Simulation summary

reaction Ru(C6H6)(chd)* → Ru(C6H6)* + chd* on Ru(10-15) precovered with 11.8 H per nm², 1.69 nm² cell, chd: 1,3-cyclohexadiene by rev-vdW-DF2 (remark: this method missed its lab check on clean surfaces' barriers; DFT didn't follow the whole path) -> transition-state level on the energy profile, with the gas-phase reactant as zero -2.28 eV, ΔΔE_TS (covered − clean, each vs. gas phase) 1.45 eV
the reaction Rh(acac)(cod)* → Rh(cyclo[CH2CH2CHCHCH2CHCHCH])(acac)* + H* on Rh(211) precovered with 7.9 NH per nm², 1.78 nm² cell, acac: acetylacetonate, cod: 1,5-cyclooctadiene by optB88-vdW//rev-vdW-DF2 (remark: the same calculation in rev-vdW-DF2 missed its lab check on clean surfaces' barriers; the surface itself rearranges; any barrier to entering the layer is left out) -> transition-state level on the energy profile, with the gas-phase reactant as zero -0.23 eV
decomposition of SiH3Cl* into SiH2Cl* and H* over Si-terminated C54 TiSi2(111) with CH3CH(CH3)O preadsorbed at 4.4 × 10¹⁴ cm⁻², slab cell with a surface area of 1.36 nm² by optB88-vdW//rev-vdW-DF2 (remark: the same calculation in rev-vdW-DF2 missed its lab check on clean surfaces' barriers; the layer has a lower arrangement that the search missed; the surface itself rearranges; counts from the reactant's rearranged layer; the top may be too high, as its layer is in a higher form than the reactant's; the search may have missed a lower arrangement of the layer; any barrier to entering the layer is left out) -> transition-state level on the energy profile, with the gas-phase reactant as zero 0.32 eV
the reaction Ir(C2H4)2(Cp)* → Ir(cyclo[CCHCHCHCH])(C2H4)2* + H* on Ir(111) precovered with 3.7 NH per nm², 1.61 nm² cell by RPBE//rev-vdW-DF2 (remark: the layer has a lower arrangement that the search missed; the layer rearranges into a lower form than its reference; the search may have missed a lower arrangement of the layer; any barrier to entering the layer is left out) -> transition-state level on the energy profile, with the gas-phase reactant as zero 0.98 eV
the reaction Ru(C6H6)(chd)* → Ru(chd)* + C6H6* on Al-terminated RuAl(100) precovered with 1.2 chd per nm², 1.61 nm² cell, chd: 1,3-cyclohexadiene by RPBE//rev-vdW-DF2 (remark: DFT didn't follow the whole path) -> transition-state level on the energy profile, with the gas-phase reactant as zero 2.54 eV
reaction MoCp2Cl2* → MoCpCl2* + (Cp)* on Mo(110) precovered with 1.7 (Cp) per nm², slab cell with a surface area of 1.75 nm² by optB88-vdW//rev-vdW-DF2 (remark: the same calculation in rev-vdW-DF2 missed its lab check on clean surfaces' barriers; the path may rise further; any barrier to entering the layer is left out; only an estimate, as no saddle converged) -> transition-state level on the energy profile, with the gas-phase reactant as zero -1.93 eV
SiH3N(CH3)2* → SiH2N(CH3)2* + H* on Co/Si-terminated CoSi(100) with 3.4 preadsorbed CO per nm², slab cell with a surface area of 1.17 nm² by rev-vdW-DF2 (remark: this method missed its lab check on clean surfaces' barriers) -> transition-state level on the energy profile, with the gas-phase reactant as zero -2.14 eV
reaction NiCp(NO)* → Ni(NO)* + (Cp)* on Ni/Si-terminated NiSi(111) precovered with 5.2 CH3 per nm², slab cell with a surface area of 1.16 nm² by rev-vdW-DF2 (remark: this method missed its lab check on clean surfaces' barriers; the layer rearranges into a higher form than its reference, and a lower one may exist; a lower path may have been missed) -> transition-state level on the energy profile, with the gas-phase reactant as zero 0.98 eV
SiH2Cl2* → SiH2Cl* + Cl* on Ta-precovered, Si-terminated TaSi2(10-12) (17.7 Ta/nm²), slab cell with a surface area of 1.53 nm² by optB88-vdW//rev-vdW-DF2 (remark: the same calculation in rev-vdW-DF2 missed its lab check on clean surfaces' barriers; the layer has a lower arrangement that the search missed; the surface itself rearranges; further bonds break past the saddle) -> transition-state level on the energy profile, with the gas-phase reactant as zero -3.45 eV
surface reaction MoOCl4(a) → MoCl4(a) + O(a) on the Si termination of Mo3Si(110) in the presence of 8.9 preadsorbed Si atoms per nm², slab cell with a surface area of 1.35 nm² by rev-vdW-DF2 (remark: this method missed its lab check on clean surfaces' barriers; the surface itself rearranges; only an estimate, as no saddle converged) -> transition-state level on the energy profile, with the gas-phase reactant as zero -0.68 eV
dissociation of adsorbed NbF5 into NbF4* and F* on Si-terminated NbSi2(10-12) bearing 6.5 CH3 per nm², slab cell with a surface area of 1.53 nm² by RPBE//rev-vdW-DF2 (remark: the surface itself rearranges; the layer rearranges into a higher form than its reference, and a lower one may exist; may include a further rebuilding of the surface; only an estimate, as no saddle converged) -> transition-state level on the energy profile, with the gas-phase reactant as zero 2.45 eV
the reaction Al(CH3)2Cl* → Al(CH3)Cl* + CH3* on Al/Ir-terminated IrAl(110) precovered with 15.6 Ir per nm², 1.02 nm² cell by optB88-vdW//rev-vdW-DF2 (remark: the same calculation in rev-vdW-DF2 missed its lab check on clean surfaces' barriers; further bonds break past the saddle) -> transition-state level on the energy profile, with the gas-phase reactant as zero -2.31 eV
dissociation of adsorbed RhCl(CO)2 into Rh(CO)2* and Cl* on the Al/Rh-terminated (110) surface of RhAl at a Cl precoverage of 5.9 nm⁻², slab cell with a surface area of 1.01 nm² by optB88-vdW//rev-vdW-DF2 (remark: the same calculation in rev-vdW-DF2 missed its lab check on clean surfaces' barriers; the saddle has no imaginary mode on a rigid slab) -> transition-state level on the energy profile, with the gas-phase reactant as zero -2.18 eV
the reaction Cu(hfac)(cod)* → Cu(cyclo[CH2CH2CHCHCH2CHCHCH])(hfac)* + H* on Al-terminated θ-CuAl2(001) precovered with 21.9 Cu per nm², 1.83 nm² cell, cod: 1,5-cyclooctadiene, hfac: hexafluoroacetylacetonate by RPBE//rev-vdW-DF2 (remark: the barrier may be far too high, as the path may not begin at the reactant's lowest pose; counts from the reactant's rearranged layer; the top may be too high, as its layer is in a higher form than the reactant's; the layer is metastable) -> transition-state level on the energy profile, with the gas-phase reactant as zero 1.20 eV
Si3H8(ads) → SiH3SiHSiH3(ads) + H(ads) on MoSi2(112) (tetragonal, Si termination, F precoverage 14.5 nm⁻²), slab cell with a surface area of 1.24 nm² by rev-vdW-DF2 (remark: this method missed its lab check on clean surfaces' barriers; the layer has a lower arrangement that the search missed; the surface itself rearranges; counts from the reactant's rearranged layer; may include a further rebuilding of the surface) -> transition-state level on the energy profile, with the gas-phase reactant as zero 0.67 eV, ΔΔE_TS (covered − clean, each vs. gas phase) 0.83 eV
Ti(CH3)Cl3* → TiCl3* + CH3* on Al-terminated Al3Ti(110) with 7.1 CH3 nm⁻² preadsorbed, slab cell with a surface area of 1.4 nm² by rev-vdW-DF2 (remark: this method missed its lab check on clean surfaces' barriers; the layer has a lower arrangement that the search missed; the saddle has no imaginary mode on a rigid slab; the program warned about an electronic state; the search may have missed a lower arrangement of the layer; the layer is metastable; a lower path may have been missed) -> transition-state level on the energy profile, with the gas-phase reactant as zero 1.01 eV
the reaction Ti(CH3)2Cp2* → Ti(CH3)2(Cp)* + (Cp)* on Si-terminated TiSi(210) (axes b < c < a) by RPBE//rev-vdW-DF2 (remark: DFT didn't follow the whole path; the saddle is mainly another motion than the bond's breaking) -> transition-state level on the energy profile, with the gas-phase reactant as zero 1.77 eV
cleavage of AlCl3* into AlCl2* and Cl* on the (110) face of Al/Ni-terminated NiAl predosed with 3.0 Me-amd per square nanometre, 1.64 nm² cell, Me-amd: N,N'-dimethylacetamidinate by rev-vdW-DF2 (remark: this method missed its lab check on clean surfaces' barriers; any barrier to entering the layer is left out) -> transition-state level on the energy profile, with the gas-phase reactant as zero -0.74 eV
formation of Cl* and H* from HCl* on Si-terminated tetragonal WSi2(112) precovered with 7.2 × 10¹⁴ N atoms/cm², slab cell with a surface area of 1.24 nm² by r2SCAN+rVV10//rev-vdW-DF2 (remark: the same calculation in rev-vdW-DF2 missed its lab check on clean surfaces' barriers; the saddle has no imaginary mode on a rigid slab; the surface itself rearranges; any barrier to entering the layer is left out) -> transition-state level on the energy profile, with the gas-phase reactant as zero -0.15 eV
surface step Co(CO)4(ads) → Co(CO)3(ads) + CO(ads) on Al/Co-terminated CoAl(110) with a preadsorbed H coverage of 4.4 nm⁻², slab cell with a surface area of 0.91 nm² by rev-vdW-DF2 (remark: this method missed its lab check on clean surfaces' barriers) -> transition-state level on the energy profile, with the gas-phase reactant as zero -3.75 eV
reaction SiH3N(CH3)2* → N(CH3)2* + SiH3* on Ru/Si-terminated CsCl-type RuSi(110) precovered with 12.3 F per nm², slab cell with a surface area of 0.97 nm² by RPBE//rev-vdW-DF2 (remark: the layer has a lower arrangement that the search missed; the surface itself rearranges; counts from the reactant's rearranged layer; the top may be too high, as its layer is in a higher form than the reactant's; may include a further rebuilding of the surface; only an estimate, as no saddle converged) -> transition-state level on the energy profile, with the gas-phase reactant as zero 6.70 eV, ΔΔE_TS (covered − clean, each vs. gas phase) 6.48 eV
dissociation of adsorbed AlH(CH3)2 into adsorbed AlH(CH3) and CH3 on Al-terminated Al3Ta(110) with 7.2 preadsorbed Br atoms per nm², slab cell with a surface area of 1.4 nm² by RPBE//rev-vdW-DF2 (remark: the layer has a lower arrangement that the search missed; the surface itself rearranges; counts from the reactant's rearranged layer; the top may be too high, as its layer is in a higher form than the reactant's; may include a further rebuilding of the surface; any barrier to entering the layer is left out) -> transition-state level on the energy profile, with the gas-phase reactant as zero 0.69 eV
reaction Co(tmeda)Cl2* → CoCl2* + tmeda* on Si-terminated CoSi2(111) precovered with 5.4 CH3 per nm², 1.49 nm² cell, tmeda: tetramethylethylenediamine by r2SCAN+rVV10//rev-vdW-DF2 (remark: the same calculation in rev-vdW-DF2 missed its lab check on clean surfaces' barriers; the surface itself rearranges; any barrier to entering the layer is left out; DFT didn't follow the whole path) -> transition-state level on the energy profile, with the gas-phase reactant as zero -0.94 eV
the reaction Ni(CO)4* → Ni(CO)3* + CO* on Si-terminated NiSi2(111) precovered with 5.2 H per nm², 1.15 nm² cell by optB88-vdW//rev-vdW-DF2 (remark: the same calculation in rev-vdW-DF2 missed its lab check on clean surfaces' barriers; any barrier to entering the layer is left out) -> transition-state level on the energy profile, with the gas-phase reactant as zero -0.03 eV
reaction Al(CH3)2Cl* → Al(CH3)2* + Cl* on Al-terminated γ-TiAl(110) precovered with 17.5 Al per nm², slab cell with a surface area of 1.37 nm² by RPBE//rev-vdW-DF2 -> transition-state level on the energy profile, with the gas-phase reactant as zero -0.12 eV, ΔΔE_TS (covered − clean, each vs. gas phase) 0.17 eV
Si3H8* → SiH3SiHSiH3* + H* on Si-terminated IrSi(011) (b < a < c) with 8.9 Cl nm⁻² preadsorbed, slab cell with a surface area of 1.57 nm² by rev-vdW-DF2 (remark: this method missed its lab check on clean surfaces' barriers; any barrier to entering the layer is left out) -> transition-state level on the energy profile, with the gas-phase reactant as zero 0.24 eV